Calculated properties

PBEsol on HSE06 geometries gives an N vacancy (charge +1; 2.7 Å into the amorphous Si2N2O from the interface; nearest its centre are O at 0.7 Å, Si at 1.9 Å and Si at 1.9 Å) in a stack of Si2N2O film on the Si(001) substrate (remark: atoms' shifts narrowly missed their lab check; one small model of the interface; atoms move off their sites) an initial-state Si 2p binding-energy shift caused by the defect (one atom 3.4 Å from the defect's centre) of 0.50 eV, an initial-state Si 2p binding-energy shift caused by the defect (one atom 3.5 Å from the defect's centre) of 0.41 eV and an initial-state N 1s binding-energy shift caused by the defect (one atom 3.5 Å from the defect's centre) of 0.61 eV. PBEsol on HSE06 geometries gives a Si dangling bond (backed by two Si and one O) (charge 0; spin moment 1 μB; 1.3 Å into the Si from the interface; nearest its centre are Si at 0.0 Å, O at 1.6 Å and Si at 2.3 Å) in a stack of SiO2 film on the Si(001) substrate (remark: atoms' shifts narrowly missed their lab check; one small model of the interface) an initial-state Si 2p binding-energy shift caused by the defect (one atom 0.0 Å from the defect's centre) of 0.13 eV, an initial-state O 1s binding-energy shift caused by the defect (one atom 1.6 Å from the defect's centre) of 0.09 eV, an initial-state Si 2p binding-energy shift caused by the defect (mean over 2 atoms 2.3 Å from the defect's centre) of 0.07 eV, an initial-state Si 2p binding-energy shift caused by the defect (one atom 3.2 Å from the defect's centre) of 0.03 eV, an initial-state Si 2p binding-energy shift caused by the defect (mean over 2 atoms 3.7 Å from the defect's centre) of 0.01 eV and an initial-state Si 2p binding-energy shift caused by the defect (mean over 3 atoms 3.8 Å from the defect's centre) of 0.00 eV. PBEsol on HSE06 geometries gives a Si dangling bond (backed by two N and one O) with As in place of the Si (charge -1; spin moment 1 μB; 0.1 Å into the amorphous Si3N4 from the interface; nearest its centre are As at 0.0 Å, N at 1.8 Å and O at 1.8 Å) in a stack of SiO2-on-Si3N4 structure (remark: atoms' shifts narrowly missed their lab check; one small model of the interface) an initial-state Si 2p binding-energy shift caused by the defect (one atom 3.4 Å from the defect's centre, the highest in value of 3 sorts there) of -0.28 eV, an initial-state N 1s binding-energy shift caused by the defect (one atom 3.4 Å from the defect's centre) of -2.18 eV, an initial-state O 1s binding-energy shift caused by the defect (one atom 3.4 Å from the defect's centre) of -0.33 eV and an initial-state O 1s binding-energy shift caused by the defect (one atom 3.5 Å from the defect's centre) of -0.25 eV. PBEsol on HSE06 geometries gives interstitial H (charge -1; 3.7 Å into the 4H-SiC from the interface; nearest its centre are H at 0.0 Å, Si at 1.7 Å and Si at 1.8 Å) in a stack of nitrided SiO2 film on a 4H-SiC(11-20) substrate (remark: atoms' shifts narrowly missed their lab check; one small model of the interface) an initial-state Si 2p binding-energy shift caused by the defect (one atom 1.7 Å from the defect's centre) of -0.53 eV, an initial-state Si 2p binding-energy shift caused by the defect (one atom 1.8 Å from the defect's centre, the lower in value of 2 sorts there) of -0.55 eV, an initial-state Si 2p binding-energy shift caused by the defect (mean over 2 atoms 1.8 Å from the defect's centre, the higher in value of 2 sorts there) of -0.48 eV, an initial-state C 1s binding-energy shift caused by the defect (mean over 4 atoms 2.2 Å from the defect's centre, the lower in value of 2 sorts there) of -0.62 eV, an initial-state C 1s binding-energy shift caused by the defect (one atom 2.2 Å from the defect's centre, the higher in value of 2 sorts there) of -0.58 eV and an initial-state C 1s binding-energy shift caused by the defect (one atom 2.3 Å from the defect's centre) of -0.55 eV.